* cubic Fe<sub>7</sub>Ni (space group Im-3m, cubic), -1.6% equibiaxial strain in (111): PBE unit-cell edge length a 5.677 Å, theoretical density 8.165 g/cm^3, mean distance to the closest neighbouring atom 2.444 Å, minimum first-shell distance around Fe 2.444 Å, maximum distance from Fe to its first-shell neighbors 2.501 Å, out-of-plane strain ε<sub>⊥</sub> for the (111) orientation 0.984 %
* hexagonal ThCoPb (space group P-62m, hexagonal): r²SCAN unit-cell edge length a 7.499 Å, lattice parameter c 4.051 Å, theoretical density 12.58 g/cm^3, mean distance to the closest neighbouring atom 2.881 Å
* KLaZrTiO6 (space group P2/m), at 4.5 GPa: PBE unit-cell edge length a 5.559 Å, b lattice parameter 4.041 Å, lattice parameter c 5.751 Å, theoretical density 5.310 g/cm^3, mean distance to the closest neighbouring atom 2.114 Å, minimum first-shell distance around Zr 2.020 Å
* trigonal B<sub>3</sub>PSb<sub>2</sub> (space group P3m1, trigonal), -1% equibiaxial strain in (0001): PBEsol unit-cell edge length a 3.509 Å, lattice parameter c 8.725 Å, theoretical density 5.478 g/cm^3, mean distance to the closest neighbouring atom 2.090 Å, minimum first-shell distance around B 1.929 Å, maximum distance from B to its first-shell neighbors 2.286 Å
* tetragonal K<sub>3</sub>Ta<sub>2</sub>NbO<sub>9</sub> (space group P4/mmm, tetragonal): PBEsol unit-cell edge length a 3.986 Å, lattice parameter c 11.96 Å, theoretical density 6.260 g/cm^3, mean distance to the closest neighbouring atom 2.157 Å, minimum first-shell distance around Ta 1.993 Å, maximum distance from Ta to its first-shell neighbors 1.993 Å
* cubic ordered Sn<sub>0.25</sub>Si<sub>0.75</sub>C (space group P-43m, cubic): PBEsol unit-cell edge length a 4.523 Å, theoretical density 4.505 g/cm^3, mean distance to the closest neighbouring atom 1.939 Å, minimum first-shell distance around Sn 2.104 Å, maximum distance from Sn to its first-shell neighbors 2.104 Å
* HfSe<sub>2</sub>, freestanding sheet: PBEsol unit-cell edge length a 3.708 Å, mean distance to the closest neighbouring atom 2.654 Å, thickness t measured between outermost atomic centres 3.139 Å, minimum first-shell distance around Hf 2.654 Å, maximum distance from Hf to its first-shell neighbors 2.654 Å
* rhombohedral TiMoN<sub>2</sub> (space group R-3m, rhombohedral): PBEsol unit-cell edge length a 2.973 Å, lattice parameter c 14.98 Å, theoretical density 7.462 g/cm^3, mean distance to the closest neighbouring atom 2.103 Å
* Ti2NbMoSi4 (space group Pmm2): PBE (remark: doubtful) unit-cell edge length a 3.232 Å, b lattice parameter 7.964 Å, lattice parameter c 4.689 Å
* HfTiS4, sheet: PBE unit-cell edge length a 3.542 Å, b lattice parameter 6.132 Å, mean distance to the closest neighbouring atom 2.467 Å, thickness t measured between outermost atomic centres 2.899 Å
* cubic Mg<sub>2</sub>PtPd (space group Fm-3m, cubic), uniaxial [111] strain of -1%: r²SCAN unit-cell edge length a 6.273 Å, theoretical density 9.420 g/cm^3, mean distance to the closest neighbouring atom 2.694 Å, minimum first-shell distance around Pt 2.695 Å, maximum distance from Pt to its first-shell neighbors 2.724 Å, average transverse strain 0.238 %
* trigonal ZrPt<sub>2</sub>Se<sub>6</sub> (space group P-3m1, trigonal), uniaxial [1-100] strain of -2%: PBE+D3(BJ) unit-cell edge length a 3.692 Å, lattice parameter c 16.00 Å, theoretical density 8.288 g/cm^3, mean distance to the closest neighbouring atom 2.562 Å, minimum first-shell distance around Se 2.499 Å, maximum distance from Se to its first-shell neighbors 2.693 Å
* rhombohedral ordered In<sub>0.8</sub>Ga<sub>0.2</sub>P<sub>0.4</sub>As<sub>0.6</sub> (space group R3m, rhombohedral), +1% equibiaxial strain in (11-20): PBEsol unit-cell edge length a 4.207 Å, lattice parameter c 51.88 Å, theoretical density 5.153 g/cm^3, mean distance to the closest neighbouring atom 2.552 Å, minimum first-shell distance around P 2.501 Å, maximum distance from P to its first-shell neighbors 2.572 Å
* Ga4Al2P3As3 (space group P3m1), -1% uniaxial strain along [11-20]: r²SCAN unit-cell edge length a 3.922 Å, lattice parameter c 19.42 Å, theoretical density 4.203 g/cm^3, mean distance to the closest neighbouring atom 2.394 Å, minimum first-shell distance around As 2.414 Å, maximum distance from As to its first-shell neighbors 2.459 Å
* rhombohedral ordered Hf<sub>0.4</sub>Zr<sub>0.4</sub>Ti<sub>0.2</sub>N (space group R-3m, rhombohedral), -1% equibiaxial strain in (0001): PBEsol unit-cell edge length a 3.128 Å, lattice parameter c 38.98 Å, theoretical density 9.912 g/cm^3, mean distance to the closest neighbouring atom 2.210 Å, minimum first-shell distance around N 2.168 Å, maximum distance from N to its first-shell neighbors 2.285 Å
* MnNbAs2 (space group P-3m1), -1% biaxial strain in the (0001) plane: PBEsol unit-cell edge length a 3.379 Å, lattice parameter c 6.334 Å, theoretical density 7.894 g/cm^3, mean distance to the closest neighbouring atom 2.467 Å, minimum first-shell distance around Mn 2.418 Å, maximum distance from Mn to its first-shell neighbors 2.418 Å